{"formula": "CdS", "sg": "R3m", "observed": "CdS (wurtzite, P63mc): band gap = 2.42 eV (at Γ)", "xc": "r2SCAN + SOC", "r²SCAN bandgap including SOC [eV]": 1.59}
{"formula": "C8H14N6S2Zn", "sg": "P-1", "xc": "r2SCAN + SOC", "r²SCAN bandgap including SOC [eV]": 1.84}
{"formula": "Ra3SrSe4", "sg": "Cmmm", "xc": "r2SCAN + SOC", "r²SCAN bandgap including SOC [eV]": 2.30}
{"formula": "Sr3(AsO4)2 (strontium arsenate)", "sg": "R-3m", "xc": "r2SCAN + SOC", "r²SCAN bandgap including SOC [eV]": 5.02}
{"formula": "Cd1 Cs2 H6 Pd1", "sg": "Fm-3m", "xc": "r2SCAN + SOC", "r²SCAN bandgap including SOC [eV]": 1.60}
{"formula": "In1 Mg2 N4 Ta1", "sg": "I-42m", "xc": "r2SCAN + SOC", "r²SCAN bandgap including SOC [eV]": 2.44}
{"formula": "Cs1 La1 O3 Pb1", "sg": "P2_1/m", "xc": "r2SCAN + SOC", "r²SCAN bandgap including SOC [eV]": 3.03}
{"formula": "Ba1 Cu2 S1 Se3 Sn1", "sg": "P1", "observed": "Ba1 Cu2 S1 Se3 Sn1 (P31): band gap = 1.55 eV", "xc": "r2SCAN + SOC", "r²SCAN bandgap including SOC [eV]": 1.01}
{"formula": "SrCd2Br6·8H2O", "sg": "P2_12_12", "xc": "r2SCAN + SOC", "r²SCAN bandgap including SOC [eV]": 3.64}
{"formula": "I1 Li3 Te1", "sg": "P2_1/m", "xc": "r2SCAN + SOC", "r²SCAN bandgap including SOC [eV]": 3.08}
{"formula": "C22H18Cu4I4N4S2", "sg": "P-1", "xc": "r2SCAN + SOC", "r²SCAN bandgap including SOC [eV]": 1.17}
{"formula": "γ-S", "sg": "P2/c", "observed": "S (Fddd): band gap = 2.6 eV (300 K)", "xc": "r2SCAN + SOC", "r²SCAN bandgap including SOC [eV]": 2.34}
{"formula": "In2 Nb1 O8 Pa1", "sg": "Cmmm", "xc": "r2SCAN + SOC", "r²SCAN bandgap including SOC [eV]": 3.05}
{"formula": "Cs5 Np1 S6", "sg": "C2/m", "xc": "r2SCAN + SOC", "r²SCAN bandgap including SOC [eV]": 0.46}
{"formula": "Cl2 H2 Th1", "sg": "R-3m", "xc": "r2SCAN + SOC", "r²SCAN bandgap including SOC [eV]": 3.20}
{"formula": "Al1 Cs1 K2 O3", "sg": "C2/m", "xc": "r2SCAN + SOC", "r²SCAN bandgap including SOC [eV]": 3.61}
{"formula": "Br6 Cd1 Sn1 Tl2", "sg": "R3", "xc": "r2SCAN + SOC", "r²SCAN bandgap including SOC [eV]": 1.99}
{"formula": "Ba1 Br4 Pb1", "sg": "P4/mmm", "xc": "r2SCAN + SOC", "r²SCAN bandgap including SOC [eV]": 2.60}
{"formula": "Cd1 Ga2 I6", "sg": "R3", "xc": "r2SCAN + SOC", "r²SCAN bandgap including SOC [eV]": 2.01}
{"formula": "Ag2 O6 Sn1 Te1", "sg": "C2/m", "xc": "r2SCAN + SOC", "r²SCAN bandgap including SOC [eV]": 0.06}
{"formula": "Ga1 H2 Rb1", "sg": "Pnma", "xc": "r2SCAN + SOC", "r²SCAN bandgap including SOC [eV]": 1.76}
{"formula": "CsRb2BAs2", "sg": "C2/c", "xc": "r2SCAN + SOC", "r²SCAN bandgap including SOC [eV]": 1.89}
{"formula": "K2 Rb1 Ta1 Te4", "sg": "I-42m", "xc": "r2SCAN + SOC", "r²SCAN bandgap including SOC [eV]": 1.34}
{"formula": "Ag1 C4 K3 N4 S4", "sg": "P2_1/c", "xc": "r2SCAN + SOC", "r²SCAN bandgap including SOC [eV]": 4.07}
{"formula": "Na17Al5O16", "sg": "Cm", "xc": "r2SCAN + SOC", "r²SCAN bandgap including SOC [eV]": 3.17}
{"formula": "CaMgBr4", "sg": "P2/m", "xc": "r2SCAN + SOC", "r²SCAN bandgap including SOC [eV]": 4.65}
{"formula": "Cd1 Sb2 Se4", "sg": "C2/m", "xc": "r2SCAN + SOC", "r²SCAN bandgap including SOC [eV]": 0.70}
{"formula": "Se4 Tl2 Zn1", "sg": "I-4", "xc": "r2SCAN + SOC", "r²SCAN bandgap including SOC [eV]": 0.47}
{"formula": "Ir1 K3 O6 Rh2", "sg": "C2/m", "xc": "r2SCAN + SOC", "r²SCAN bandgap including SOC [eV]": 1.46}
{"formula": "Cl2 Ir1 P1", "sg": "P3m1", "xc": "r2SCAN + SOC", "r²SCAN bandgap including SOC [eV]": 2.31}
{"formula": "(H3O)2ZrF6", "sg": "C2/c", "xc": "r2SCAN + SOC", "r²SCAN bandgap including SOC [eV]": 7.11}
{"formula": "F6 In1 Ta1", "sg": "Fm-3m", "xc": "r2SCAN + SOC", "r²SCAN bandgap including SOC [eV]": 3.97}